We ran SevenNet-0 (machine-learned potential) on LiCa4B3N6 in Im-3m, cubic and found that its enthalpy of formation is -1.21 eV/atom.
When PtTe in R-3m, rhombohedral (+2.4% uniaxial deformation along [1-100], cell otherwise fixed) is calculated with r2SCAN+D3(BJ), the mean NN distance is 2.610 angstrom, the minimum first-shell distance around Pt is 2.610 angstrom and the distance from Pt to its farthest first-shell neighbor is 2.745 angstrom.
When MoNi4 in R-3m, rhombohedral is calculated with DFT-PBEsol (remark: without LO-TO splitting), the top zone-centre optical mode is 291 cm⁻¹.
When Zr2BS in P6_3/mmc, hexagonal is calculated with DFT-r2SCAN, the near-Fermi-level density of states (DOS, window half-width ≈ 0.2 eV) is 0.399 states/eV per atom.
We ran rSCAN on RbKPdBr4 in Pmmm, orthorhombic and found that its atomic volume is 35.7 Å³ per atom.
We ran EV93 on Al5N2P2As in Imm2, orthorhombic (remark: doubtful) and found that its hole effective mass m_h* harmonically averaged over directions is 0.505 m₀.
We ran DFT-r2SCAN on TiMo2 in Fmmm (remark: without LO-TO splitting) and found that its top zone-centre optical mode is 246 cm⁻¹.
We ran DFT-PBEsol on Hf2MoTl in Cmmm and found that its near-Fermi-level density of states (DOS, window half-width ≈ 0.4 eV) is 0.581 states/eV per atom and its max. Γ phonon freq. (computed cell) is 206.7 cm⁻¹.